Computed values

Calculations on Si-site Pd in 4H-CSi (h configuration on the Si sublattice, M(q = -1) = 3 μ_B, M(q = -2) = 2 μ_B) with DD-r2SCAN yield an ε(-/2-) − Ev of 2.73 eV and an Ec − ε(-/2-) of 0.77 eV.
Calculations on the product complex of the gas-phase protolysis Ru(EtCp)(dmpd) + N2H4 → Ru(NH2NH)(EtCp) + Hdmpd (singlet; Hdmpd: 2,4-dimethyl-1,3-pentadiene, dmpd: 2,4-dimethylpentadienyl) with ωB97X-D3(BJ) yield a H-C internuclear distance for the bond formed in going from reactants to products of 1.10 Å and a bond order (Mayer) of the H–C bond formed on going from reactants to products of 0.95.
With DFT-HSE06, we obtain for an O vacancy with 2 of its neighboring O swapped for 2 N, near the a-HfO2/a-In2O3 interface (2.0 Å into the a-HfO2 from interface 1) (remark: one site in one model; a nearby site is lower; a lower state of another sort isn't counted; includes a wider rearrangement of the stack; an unsure charge correction; this method missed its lab check) a +4/+3 CTL referenced to the VBM of amorphous In2O3 of 1.32 eV.
With r2SCAN+rVV10, we obtain for the reaction O-H* + Ru(PhEt)(Et-chd) → O-Ru(PhEt)(Et-chd·H)* (Ru(PhEt)(Et-chd) = (1-ethyl-1,4-cyclohexadiene)(ethylbenzene)ruthenium) at a full inhibitor layer of (dimethylamino)trimethylsilane (bound by SiMe3(NMe2) + H* → SiC3H9* + C2H7N; 0.7 per nm²) on methylated amorphous SiO2 (a model of SiOCH), with 2.8 Si-CH3 and 1.4 OH per nm² (1.45 nm² cell) (remark: not checked against measurements; a spectator ligand has slipped on or left its metal; crowded by its periodic images; one patch of a glass that a learned potential made; the slab may have a lower form) an activation barrier from the adsorbed state of 2.14 eV.